DFT results

Cu(100) with 1.0×10¹⁴ I/cm² on its terrace, etch step *CuI + *I → CuI2(g) (the Cu is an adatom, and takes I from the terrace), cell area 1.01 nm²
functional: RPBE//r2SCAN+rVV10
remark: not checked against measurements; a higher saddle may lie on the way
activation barrier: 0.12 eV
reverse barrier (from the adsorbed products): 0.03 eV

1T-HfSe2 monolayer, free-standing, with one top-side Se point vacancy and one In atom, as adsorbed, incident from above
functional: r2SCAN+rVV10
Bader charge of In: 0.26 e
shortest In-Hf distance: 3.36 Å

amorphous Si3N4 with 4.3 NH2 and 4.3 NH per nm², surface N atom (bonded to 3 Si, and to Hf of the adsorbate; 1.4 Å below the adsorbate-free surface's top heavy atom) beside intact adsorbed HfI4, coverage 0.86 per nm²
functional: r2SCAN ΔSCF on r2SCAN+rVV10 geometries
remark: its lab check passed, but had no case like this; one small patch, and a learned potential made the glass; the surface is metastable, as it has a lower form; at best metastable, as a reacted form is lower
core-level N 1s binding energy (from the vacuum level of the adsorbate-free surface, calibrated to one measured line): 402.05 eV
core-level N 1s binding-energy shift (relative to the substrate's own line): 1.03 eV
initial-state part of the N 1s shift (relative to the substrate's own line): 1.50 eV
final-state (screening) part of the N 1s shift (relative to the substrate's own line): -0.47 eV

self-trapped-hole peroxide state (q = +2) in low-density amorphous InGaZnO4 (ρ = 4.75 g/cm³)
functional: DFT (r2SCAN)
remark: a learned potential made the glass; not checked against measurements, and a related check on crystals missed
standard deviation over sites at the top of the valence band of the transition level (+2/0): 0.10 eV
standard deviation over sites at the top of the valence band of the transition level above valence band (+2/0): 0.20 eV

gas-phase reaction Te(NEtMe)2 → TeH(NEtMe) + MeN=CHMe
functional: transition-state theory on PBE0-D3(BJ)
remark: not checked against measurements
log10 of the high-pressure rate constant in s⁻¹ (200 °C): -6.5
log10 of the high-pressure rate constant in s⁻¹ (300 °C): -3.0
log10 of the high-pressure rate constant in s⁻¹ (400 °C): -0.5

3C-silicon carbide, Mg_{i} diffusion, path: the lowest for long-range travel, charge +2
functional: DFT (r2SCAN)
remark: not checked against measurements
lowest principal value of the saddle's elastic dipole less the ground state's orientation average (positive if it expands the crystal): -11.3 eV
middle principal value of the saddle's elastic dipole less the ground state's orientation average (positive if it expands the crystal): 9.1 eV
highest principal value of the saddle's elastic dipole less the ground state's orientation average (positive if it expands the crystal): 9.1 eV

reactant adduct of the vapor-phase abstraction step WOCl4 + SiH3 → WOCl3 + SiH3Cl, doublet spin state
functional: ωB97X-D3(BJ)
entropy at 298 K and 1 bar relative to the separated reactants: -134.6 J/(mol K)
W-Si distance (additional bond between the two reactants): 3.49 Å
W-Si Mayer bond order (additional bond between the two reactants): 0.14
W-H distance (additional bond between the two reactants): 2.33 Å
W-H Mayer bond order (additional bond between the two reactants): 0.16
total Hirshfeld charge on the first reactant's atoms: -0.03 e

RuAl(100) slab with one Ir atom substituted at the Ru site 1.3 Å below its Al-terminated surface
functional: rev-vdW-DF2
remark: this method missed its lab check on pure metals
substitution energy (Ir taken from solid Ir, Ru returned to solid Ru): -0.64 eV

the reaction AlCpCl2* → AlCpCl* + Cl* on Al/Rh-terminated RhAl(110)
functional: RPBE//rev-vdW-DF2
remark: this method puts whole depositions too far uphill
reaction energy (each species adsorbed separately): -0.05 eV

cobalt disilicide (CoSi2), (132) surface plane, CaF2 type, unreconstructed, vicinal of (111), intact Si-Co-Si terrace layer, lowest-energy edge (PBEsol, midpoint μ), min. CN = 5 at Si, ΔN_Si = +1 per period vs. bulk + terraces
functional: LDA on rescaled PBEsol geometries
remark: not checked against measurements
work function: 5.08 eV

SiH2(ads) on IrSi(011) (b < a < c setting) with outermost Si layer
functional: r2SCAN+rVV10//rev-vdW-DF2
remark: the same calculation in rev-vdW-DF2 missed its lab check; some starts fell apart, so it may be short-lived
formation energy (against SiH4(g) and H2(g)): -1.54 eV

the reaction Ru(PhEt)(chd)* → Ru(PhEt)* + chd* on Ru(10-15), PhEt: ethylbenzene, chd: 1,3-cyclohexadiene
functional: harmonic transition-state theory on optB88-vdW//rev-vdW-DF2
remark: the same calculation in rev-vdW-DF2 missed its lab check on barriers
log10 of the backward rate constant in s⁻¹ (300 °C, per site at unit coverages): 1.0
log10 of the reaction probability per collision from the gas (300 °C): 0.0

Langmuir–Hinshelwood reaction Al(CH3)2* + Ti(N(CH3)2)2Cl2* → Al(CH3)2Cl* + Ti(N(CH3)2)2Cl* on the Al-terminated (110) facet of γ-phase TiAl
functional: optB88-vdW//rev-vdW-DF2
remark: the same calculation in rev-vdW-DF2 missed its lab check
activation barrier from the separately adsorbed reactants: 0.54 eV

monoclinic HfO2 (P21/c), Be on Hf's site, charge -2
functional: DFT (r2SCAN)
remark: such values missed their lab check
initial-state O 1s binding-energy shift from the perfect crystal (one atom 1.7 Å from the defect's centre): -0.57 eV
initial-state O 1s binding-energy shift from the perfect crystal (mean over 2 atoms 1.8 Å from the defect's centre): -0.48 eV
initial-state O 1s binding-energy shift from the perfect crystal (one atom 2.6 Å from the defect's centre): -1.09 eV
initial-state O 1s binding-energy shift from the perfect crystal (one atom 2.7 Å from the defect's centre, the 3rd highest in value of 3 sorts there): -1.11 eV
initial-state O 1s binding-energy shift from the perfect crystal (one atom 2.7 Å from the defect's centre, the 2nd highest in value of 3 sorts there): -1.04 eV
initial-state O 1s binding-energy shift from the perfect crystal (one atom 2.7 Å from the defect's centre, the highest in value of 3 sorts there): -0.96 eV

F on O's site in amorphous In-Ga-Zn oxide (In:Ga:Zn = 1:1:2)
functional: DFT (r2SCAN)
remark: a learned potential made the glass; not checked against measurements
standard deviation over sites of the reaction energy of filling the O vacancy (from ½F2, charge 0 when empty and +1 when filled, Fermi level at the conduction band minimum): 0.36 eV
standard deviation over sites of the reaction energy of filling the O vacancy (from ½F2, charge +2 when empty and +1 when filled, Fermi level at the conduction band minimum): 0.48 eV

Cu2O(100) with 5.6 bridging OH/nm² (model of native copper oxide), bis(ethylcyclopentadienyl)ruthenium adsorbed on a full inhibitor layer of butylphosphonic acid (bound by BuPO3H2 + OH* → PC4H10O3* + H2O; 5.6 per nm²), supercell area 1.43 nm², p_gas = 10 Pa
functional: transition-state theory on HSE06-D3(BJ)//r2SCAN+rVV10
remark: not checked against measurements; crowded by its periodic images; with estimated vibrations
log10 of the equilibrium fractional coverage by the intact molecule, ignoring reactions (250 °C): -10.2